Crystal	Theory	√⟨u_a²⟩ of O at 298 K [angstrom]	O rms displacement from equilibrium along b, ⟨u_b²⟩^(1/2), at 298 K [angstrom]	O c-axis RMS displacement at 298 K [angstrom]
lanarkite (monobasic lead sulfate)	r²SCAN	0.145	0.171	0.164